Hg1 Ti1 in No. 123 by HISS (remark: doubtful) -> net magnetic moment 0.6 μB/atom
Co1 Ni1 Ru1 (110) surface in No. 107, film thickness 10.8 Å by DFT (r2SCAN) -> net magnetic moment 1.3 μB/atom